| compound | space group | method | result |
|---|---|---|---|
| TiO2 (110) [P4_2/mnm]/orthorhombic BaZnF4 (010) interface | - | r²SCAN+rVV10 with HSE06 band edges | valence offset (film less substrate) 1.68 eV; conduction offset (film less substrate) -2.11 eV |
| cubic GaP (110)/rhombohedral BiAlO3 (11-20) stack | - | r²SCAN+rVV10 | shortest distance across 1.87 Å |
| Fm-3m BaF2(110) on P42/mnm MgF2(110) | - | r²SCAN+rVV10 | work of separation 0.516 J/m²; shortest distance across 1.97 Å; interface dipole -2.23 eV |
| monoclinic SrBi2O4 (100)/tetragonal SrS2 (112) interface | - | r²SCAN+rVV10 with HSE06 band edges | valence offset (film less substrate) -1.59 eV; conduction offset (film less substrate) -0.428 eV |
| monoclinic HgCdO2 (100)/cubic CdTe (110) interface | - | r²SCAN+rVV10 with HSE06 band edges | valence offset (film less substrate) -1.30 eV; conduction offset (film less substrate) -0.739 eV |
| Y2BiInTa2O12 | P2/c | a fit to the RPA's screening (on r²SCAN's bands) | inverse range of the screening 1.41 Å⁻¹ |
| cubic Li2Te (111)/cubic Mg2Sn (111) stack | - | r²SCAN+rVV10 | work of separation 0.834 J/m²; shortest distance across 2.83 Å; interface dipole -0.867 eV |
| NaSbO3/PbTi0.25Ge0.75O3 on SrHf0.25Ti0.75O3(001) | - | a dielectric-dependent hybrid + spin-orbit coupling | hole barrier from the first layer into the second -1.71 eV; calculated first layer's gap 2.94 eV; calculated second layer's gap 2.46 eV |